Calculated properties

Q: What does r2SCAN with HSE06 band edges give for a gallium substitutional on silicon in Ir3Si5 (#14) (site 4e at 0.45 0.22 0.31, in the growth that favours it most)?
A: The formation energy (EF = Eg/2) is -0.16 eV.

Task: estimate the r2SCAN+rVV10 with HSE06 band edges result for an interstitial ruthenium atom in 2H-tungsten disulphide (#194).
Answer: ε(-1/-2) − Ev 1.28 eV and Ec − ε(-1/-2) 0.30 eV

Q: What does r²SCAN give for Al2OY6(110) (#225) (outermost layer a half layer of Y, subsurface Y2Al2O)?
A: The direction-averaged surface stress (tensile positive) is 1.0 N/m.

Task: estimate the r²SCAN result for CdMg5S6(10-1) (#12) (outermost layer CdMg5S6, subsurface CdMg5S6, from the bulk band edges).
Answer: CBM depth below vacuum 2.71 eV